First-principles data

* ScSI (space group Pmmn): HSE06+D3 (remark: it relaxed far from the starting structure) lattice parameter a 3.852 Å, lattice constant b 5.031 Å, lattice parameter c 8.608 Å